formula & case & functional & remark & result \\
\hline
a-SiO2 slab with 4.1 surface OH per nm² & reaction AsH3 → AsH2* + H* (with the H going to the surface's O, opening one of the surface's Si-O bonds), 1.45 nm² cell & r2SCAN+rVV10 & one patch of a glass that a learned potential made; the slab has a lower form & H–O separation at the saddle point for the bond that forms 1.08 angstrom; As–Si separation at the saddle point for the bond that forms 2.87 angstrom; As–H separation at the saddle point for the bond that breaks 2.02 angstrom; O–Si separation at the saddle point for the bond that breaks 1.78 angstrom; lower bound on the imaginary frequency of the transition state 531 cm⁻¹; zero-point energy correction to the transition-state energy relative to the separated reactants -0.02 eV \\
a-Al2O3 slab with 7.2 surface OH per nm² & reaction O-H* + RuO4 → O-RuO3(OH)*, 1.11 nm² cell & r2SCAN+rVV10 & one patch of a glass that a learned potential made; other bonds change too; the slab has a lower form & H–O separation at the saddle point for the bond that forms 1.16 angstrom; Ru–O separation at the saddle point for the bond that forms 2.06 angstrom; O–H separation at the saddle point for the bond that breaks 1.27 angstrom; lower bound on the imaginary frequency of the transition state 1274 cm⁻¹ \\